DFT results

1. O13 Pb4 Sb2 Zr2 (space group Imm2), at 9 GPa: GLLB-SC CBM effective mass 0.38 mₑ